PBEsol ΔSCF on r2SCAN+rVV10 geometries predicts that a Si atom (in a molecule with no bond to the surface; bonded to N and 3 C) of intact adsorbed SiMe3(NMe2) on (2×1)-reconstructed Si(100) surface with one Si–OH and one Si–H per dimer, all Si–OH on the same side of the row (adsorbate coverage of 0.85 per nm²) (remark: its lab check passed, but had no case like this) has a Si 2p3/2 core ionization energy (relative to the vacuum level of the surface with no adsorbate, calibrated using one experimental peak) of 105.41 eV and a Si 2p3/2 binding energy shift relative to the substrate peak of 1.70 eV.